Simulation summary

Crystal	Symmetry	Case	Functional	Remark	Result
Ag2GeSTe2	Cmc21	(100) surface, 13.0 Å film	LDA	-	electron affinity 4.7 eV
Pt3PdTe8	C2/m	-	PBEsol	-	density of states within about 0.4 eV of the Fermi level 0.405 states/eV per atom
Cu2P	Fm-3m	-	PBEsol	-	bulk modulus 137 GPa
Y2Rh2In	C2/m	-	r2SCAN	-	lattice constant a 9.317 Å; lattice constant b 5.888 Å; lattice constant c 4.396 Å
Hf2PSe (11-20)	R3m	7.2-Å-thick slab	HSE06	-	calculated band gap 0.0 eV
Nb8Pb	I4/mmm	-	HSE06	-	formation energy 0.0 eV per atom
CaTi2Ga4 (100)	I4/mmm	6.8-Å-thick slab	PBEsol	-	calculated band gap 0.0 eV
Sc5Se4S	I4/m	(110) surface, 12.0 Å film	PBEsol	-	surface energy 0.8 J/m²
Nb2Pt9Al	P4/mmm	point defect V_{Pt} (q = 0) (site 1 of 4), 24-site supercell	PBEsol	-	density of states within about 0.4 eV of the Fermi level 0.662 states/eV per atom
ScHf3Te8	C2/m	neutral Sc-on-Hf antisite (site 1 of 2), 24-atom cell	HSE06+D3(BJ)	doubtful: a label or description may not fit the structure that was computed	density of states within about 0.4 eV of the Fermi level 0.280 states/eV per atom
ordered Mg0.75Zn0.25Se	I-42m	-	SCAN+rVV10	-	volume 25 Å³ per atom
Rh8Ni	I4/mmm	(110) surface, 5.6 Å film	HSE06	-	density of states within about 0.2 eV of the Fermi level 0.649 states/eV per atom
BaLaAgS3	Cmcm	point defect Bi_{S} (5-fold site), 1 out of 18	r²SCAN+D3(BJ)-ATM	-	substitution energy 3.5 eV
Zr2TiSn2Se10	C2/m	-	HSE06+D3	-	volume 26 Å³ per atom
Cd3S2Te (10-10)	P63mc	3.7-Å-thick slab	HSE06	-	calculated smallest direct gap 2.222 eV
YTl2InBr6	R3	point defect Cd_{Tl} (site 2 of 2), 1 out of 6	LDA	doubtful: it includes the strain energy of another functional's geometry	substitution energy 1.4 eV